First-principles data

When a (101) film of WSi (about 11 Å thick, with C for the outermost Si) is calculated with HSE06, the density of states within about 0.2 eV of the Fermi level is 0.240 states/eV per atom.
We ran PBEsol on orthorhombic YNiGe<sub>2</sub> (100) in #63 (6.1 Å film) and found that its density of states within about 0.2 eV of the Fermi level is 0.917 states/eV per atom.
When the (10-11) surface of Cu6Al in R-3m (11.2 Å film) is calculated with WC, the density of states within about 0.2 eV of the Fermi level is 0.328 states/eV per atom.
We ran HSE06 on tetragonal In<sub>4</sub>SnTe<sub>5</sub> (100) in #139 (8.8 Å film) and found that its density of states within about 0.2 eV of the Fermi level is 0.336 states/eV per atom.
When orthorhombic VCoGe (010) in #62 (7.3 Å film) is calculated with PBEsol, the density of states within about 0.2 eV of the Fermi level is 1.075 states/eV per atom.
When tetragonal BaAgSn (100) in #129 (7.3 Å film) is calculated with PBEsol (remark: doubtful), the density of states within about 0.2 eV of the Fermi level is 0.853 states/eV per atom.
We ran WC on the (11-20) surface of NbMoN in P3m1 (7.7 Å film) and found that its density of states within about 0.2 eV of the Fermi level is 0.722 states/eV per atom.
When trigonal MgLaNi<sub>2</sub>Ga<sub>2</sub> in #164 is calculated with LDA, the density of states within about 0.2 eV of the Fermi level is 0.630 states/eV per atom.
When a 2D form of Nb3ReSe8 in Cm (2 layers) is calculated with r2SCAN, the density of states within about 0.2 eV of the Fermi level is 0.219 states/eV per atom, the spin polarisation near the Fermi level is -61.54 % and the largest spin moment on one atom is 0.585 μB.
We ran HSE06 on tetragonal NiPt (001) in #141 (7.6 Å film) and found that its density of states within about 0.2 eV of the Fermi level is 0.341 states/eV per atom, its spin polarisation near the Fermi level is -45.88 % and its largest spin moment on one atom is 1.327 μB.
We ran WC on monoclinic Sr<sub>3</sub>NiAg in #12 and found that its density of states within about 0.2 eV of the Fermi level is 0.757 states/eV per atom.
We ran PBEsol on monoclinic Rb<sub>2</sub>MnCu<sub>2</sub>Te<sub>4</sub> in #12 and found that its density of states within about 0.2 eV of the Fermi level is 0.371 states/eV per atom, its spin polarisation near the Fermi level is 54.59 % and its largest spin moment on one atom is 3.606 μB.
When rhombohedral NbAu<sub>2</sub>Ag (11-20) in #160 (5.8 Å film) is calculated with PBEsol, the density of states within about 0.2 eV of the Fermi level is 0.868 states/eV per atom.
We ran PBEsol on a (0001) film of La<sub>2</sub>Pd<sub>6</sub>P (about 11 Å thick (on the ordered crystal's own axes), with Pt for the outermost Pd) (remark: doubtful) and found that its density of states within about 0.2 eV of the Fermi level is 0.520 states/eV per atom.
When rhombohedral Ca<sub>4</sub>Ga<sub>2</sub>Al in #166 is calculated with MS0, the density of states within about 0.2 eV of the Fermi level is 0.506 states/eV per atom.
When tetragonal MoRu<sub>2</sub>Ni<sub>2</sub> (110) in #107 (3.7 Å film) is calculated with r2SCAN+rVV10, the density of states within about 0.2 eV of the Fermi level is 1.349 states/eV per atom.
When rhombohedral FePt<sub>2</sub>Ni<sub>2</sub> (11-20) in #160 (5.3 Å film) is calculated with r2SCAN+rVV10, the density of states within about 0.2 eV of the Fermi level is 0.742 states/eV per atom, the spin polarisation near the Fermi level is -50.70 % and the largest spin moment on one atom is 3.270 μB.
When the (100) surface of CaAgCuSi2 in I-4m2 (4.1 Å film) is calculated with SCAN+rVV10, the density of states within about 0.2 eV of the Fermi level is 0.576 states/eV per atom.
We ran MS-B86bl on tetragonal MoRh<sub>4</sub>Pt<sub>4</sub> (100) in #139 (12.2 Å film) and found that its density of states within about 0.2 eV of the Fermi level is 1.158 states/eV per atom.
We ran HSE06 on tetragonal Sc<sub>2</sub>CuGa<sub>2</sub> (100) in #127 (12.9 Å film) and found that its density of states within about 0.2 eV of the Fermi level is 0.526 states/eV per atom.
When trigonal Nb<sub>3</sub>S<sub>4</sub> in #164 is calculated with r2SCAN+D3(BJ), the density of states within about 0.2 eV of the Fermi level is 0.308 states/eV per atom.
When the (11$\bar{2}$0) surface of rhombohedral Ga$_2$PdSc$_4$Zn in R$\bar{3}$m, no. 166 (4.7 Å thick film) is calculated with HSE06, the density of states within about 0.2 eV of the Fermi level is 0.569 states/eV per atom.
When orthorhombic MoPt<sub>2</sub>SiGe<sub>2</sub> (010) in #26 (9.3 Å film) is calculated with HSE06, the density of states within about 0.2 eV of the Fermi level is 0.344 states/eV per atom.
We ran vdW-DF3-opt1 on tetragonal RuPt (110) in #123 (7.6 Å film) and found that its density of states within about 0.2 eV of the Fermi level is 1.566 states/eV per atom.